First-principles data

Crystal & Space group & Theory & Result \\
\hline
C5H8S2 & #14 & r²SCAN+rVV10 & elastic constant C46 2.6 GPa \\
Li2BaCd2Ge2 (lithium barium cadmium germanide) & #166 & DFT-r2SCAN & elastic constant C11 100 GPa; elastic constant C12 24.7 GPa; elastic constant C13 14.1 GPa; elastic constant C33 70.2 GPa; elastic constant C44 22.8 GPa; elastic constant C14 9.9 GPa \\
Hf5C4N & #71 & DFT-r2SCAN & elastic constant C44 201 GPa; elastic constant C55 207 GPa; elastic constant C66 201 GPa \\
CHKN2 & #19 & r²SCAN+rVV10 & elastic constant C44 1.3 GPa; elastic constant C55 7.3 GPa; elastic constant C66 6.2 GPa \\
Pb2CdUO6 (lead cadmium uranium oxide) & #14 & DFT-r2SCAN & elastic constant C46 -0.9 GPa \\
La-Co-Cu compound La4CoCu & #11 & DFT-r2SCAN & elastic constant C11 42.4 GPa; elastic constant C12 20.4 GPa; elastic constant C13 28.8 GPa; elastic constant C22 49.7 GPa; elastic constant C23 23.7 GPa; elastic constant C33 73.0 GPa \\
Sr2YWO6 (strontium yttrium tungsten oxide) & #14 & r²SCAN+U & elastic constant C11 231 GPa; elastic constant C12 126 GPa; elastic constant C13 99.8 GPa; elastic constant C22 215 GPa; elastic constant C23 86.4 GPa; elastic constant C33 229 GPa \\
La4Sb2Te & I-42d & r²SCAN+rVV10 & elastic constant C11 120 GPa; elastic constant C12 35.0 GPa; elastic constant C13 31.0 GPa; elastic constant C33 114 GPa; elastic constant C44 24.2 GPa; elastic constant C66 25.1 GPa \\
Ca8P2N3 & #12 & DFT-r2SCAN & elastic constant C46 -0.5 GPa \\
LiSbF6 & #148 & DFT-r2SCAN & elastic constant C11 37.4 GPa; elastic constant C12 -5.1 GPa; elastic constant C13 15.2 GPa; elastic constant C33 62.8 GPa; elastic constant C44 25.4 GPa; elastic constant C14 -7.1 GPa \\
Hf3Sb & I-4 & DFT-r2SCAN & elastic constant C16 3.0 GPa \\
Ag7NiF12 (silver nickel fluoride) & #148 & r²SCAN+U & elastic constant C15 -2.7 GPa \\